Computed values

Task: estimate the DFT (r2SCAN) result for a neutral Si vacancy in Sr-åkermanite (Sr2MgSi2O7) in P-421m (Si-rich).
Answer: defect formation energy 12.7 eV

Q: What does r²SCAN+U give for neutral V_{O} in rhombohedral YCr(BO3)2 in R-3 (O-rich)?
A: The defect formation energy is 6.5 eV.

Q: What does DFT (r2SCAN) give for neutral V_{O} in double perovskite Sr2GdRuO6 (O-rich)?
A: The defect formation energy is 4.2 eV.

Task: estimate the DFT (r2SCAN) result for neutral V_{B} in kotoite (Mg3(BO3)2) (B-rich).
Answer: defect formation energy 9.8 eV

Task: estimate the DFT (r2SCAN) result for neutral V_{La} in monoclinic La2MgTiO6 in P21/c (La-rich).
Answer: defect formation energy 13.5 eV

Task: estimate the DFT (r2SCAN) result for neutral V_{Sc} in orthorhombic ScAlGe in Cmcm (Sc-rich).
Answer: defect formation energy 3.2 eV

Task: estimate the r²SCAN+rVV10 result for a neutral Se vacancy in InSbSe in P-3m1 (Se-rich).
Answer: defect formation energy 2.6 eV

Task: estimate the DFT (r2SCAN) result for a neutral Se vacancy in Hg3Al2Se6 in C2 (Se-rich).
Answer: defect formation energy 1.6 eV

Task: estimate the DFT (r2SCAN) result for neutral V_{Sr} in orthorhombic SrPd2In5 in Immm (Sr-rich).
Answer: defect formation energy 3.3 eV

Task: estimate the r²SCAN+rVV10 result for neutral V_{Mg} in C14 Laves phase BaMg2 (Mg-rich).
Answer: defect formation energy 0.9 eV

Q: What does r²SCAN+U give for neutral v_{Cr} in CrVO4-III (Cr-rich)?
A: The defect formation energy is 8.5 eV.

Q: What does DFT (r2SCAN) give for neutral V_{Sc} in orthorhombic YScSe3 in Pnma (Sc-rich)?
A: The defect formation energy is 7.0 eV.

Q: What does DFT (r2SCAN) give for neutral V_{O} in monoclinic Ba7MgMn4Fe4O24 in Cm (O-rich)?
A: The defect formation energy is 0.5 eV.

Task: estimate the r²SCAN+rVV10 result for neutral V_{Te} in stannite-type Cu2ZnSiTe4 (Te-rich).
Answer: defect formation energy 2.7 eV

Task: estimate the DFT (r2SCAN) result for neutral V_{Si} in two-layer pseudowollastonite (CaSiO3) (Si-rich).
Answer: defect formation energy 11.4 eV

Task: estimate the r²SCAN+rVV10 result for neutral V_{Te} in rhombohedral LiBiTe2 in R-3m (Te-rich).
Answer: defect formation energy 1.9 eV

Q: What does DFT (r2SCAN) give for a neutral V vacancy in Ba3V2O8 in R-3m (V-rich)?
A: The defect formation energy is 13.3 eV.

Task: estimate the DFT (r2SCAN) result for a neutral N vacancy in Hf4FeN2 in Cmcm (N-rich).
Answer: defect formation energy 4.2 eV

Task: estimate the r²SCAN+rVV10 result for neutral V_{Cd} in tetragonal CdZn3Se4 in I-42m (Cd-rich).
Answer: defect formation energy 3.6 eV

Task: estimate the r²SCAN0 result for neutral V_{O} in alpha-BiTaO4 (O-rich).
Answer: defect formation energy 4.5 eV

Task: estimate the DFT (r2SCAN) result for neutral V_{N} in tetragonal HfZr2N4 in I-42d (N-rich).
Answer: defect formation energy 2.8 eV

Task: estimate the DFT (r2SCAN) result for neutral V_{O} in orthorhombic SrCaTi2O6 in Cmcm (O-rich).
Answer: defect formation energy 5.3 eV

Q: What does DFT (r2SCAN) give for a neutral O vacancy in ZnNiAl4O8 in F-43m (O-rich)?
A: The defect formation energy is 6.2 eV.

Task: estimate the PBE0 result for neutral V_{O} in monoclinic Ca4Al2Si2O11 in C2 (O-rich).
Answer: defect formation energy 5.5 eV

Task: estimate the r²SCAN+rVV10 result for neutral V_{In} in tetragonal In2TeSe4 in I4/m (In-rich).
Answer: defect formation energy 3.8 eV

Q: What does DFT (r2SCAN) give for neutral V_{O} in rutile HfO2 (O-rich)?
A: The defect formation energy is 7.3 eV.

Q: What does DFT (r2SCAN) give for neutral V_{N} in orthorhombic Hf3CuN in Cmcm (N-rich)?
A: The defect formation energy is 4.7 eV.

Q: What does DFT (r2SCAN) give for neutral V_{Nb} in monoclinic Nb12WO33 (Nb-rich)?
A: The defect formation energy is 13.3 eV.

Task: estimate the DFT (r2SCAN) result for neutral V_{S} in tetragonal Ag2MgGeS4 in I-4 (S-rich).
Answer: defect formation energy 2.2 eV

Task: estimate the r²SCAN+rVV10 result for neutral V_{Sb} in monoclinic AgSbBr4 in C2/c (Sb-rich).
Answer: defect formation energy 3.4 eV

Q: What does DFT (r2SCAN) give for neutral V_{Ba} in rhombohedral Ba8Pt5 in R-3m (Ba-rich)?
A: The defect formation energy is 2.2 eV.

Task: estimate the r²SCAN+rVV10 result for neutral V_{Te} in monoclinic Cu2InTe3 in Cc (Te-rich).
Answer: defect formation energy 2.3 eV